{"compound": "P63/mmc Sc2O2S (0001)/Pnma LaYO3 (110) interface", "method": "r2SCAN+rVV10 with HSE06 band edges", "Ev(Sc2O2S) - Ev(LaYO3) [eV]": 1.43, "Ec(Sc2O2S) - Ec(LaYO3) [eV]": -1.68}
{"compound": "I4/mmm Mn3Ga(112) on P-3m1 Ti2O(01-11)", "method": "r2SCAN+rVV10", "W_sep [J/m^2]": 2.87, "shortest nearest-neighbor distance across the interface [Å]": 2.51, "contact potential difference (CPD) [eV]": 1.08}